hydroxylated (-111) surface of monoclinic HfO2 with 2.3 terminal and 2.3 bridging OH groups per nm², surface O atom (bonded to 2 H and Hf; donating 2 H bonds to I; 0.1 Å above the adsorbate-free surface's top heavy atom) beside reacted SiI4 (split into I3Si (on Hf and O) and I (on Hf)), at a coverage of 0.76/nm²
functional: r2SCAN+rVV10
remark: other products may be lower
smallest bonded O–H distance: 0.97 Å
largest bonded O–H distance: 1.00 Å
interatomic distance between bonded O and Hf atoms: 2.24 Å
shortest H···acceptor distance for H-bonds donated to I: 2.32 Å